## bare m-HfO2(001) surface, F atom (bonded to 2 Hf of the surface; F-surface Hf 2.11 to 2.12 Å) of reacted hexafluorobutadiene (split into C4F4 (on Hf and O) and 2 × F (on Hf)), adsorbed at an areal density of 0.95/nm²
HSE06 ΔSCF on r2SCAN+rVV10 geometries results
remark: its lab check passed, but had no case like this; the surface is metastable, as it has a lower form; other products may be lower
binding energy E_b of the fluorine 1s level with respect to the vacuum level of the surface without adsorbates (calibrated to one measured line): 690.68 eV